Simulation summary

We ran r2SCAN+U on trigonal Ba3Cr2NpO9 in P-3m1 and found that its conduction-band effective mass is 31.00 m0.

We ran r2SCAN+U on monoclinic SrV3O8 in C2/m and found that its modulus of rigidity is 36.1 GPa, its Young's modulus E is 90.3 GPa, its Poisson coefficient is 0.25, its ρ is 3.62 g/cc, its bulk modulus B is 51.2 GPa and its universal anisotropy is 1.2.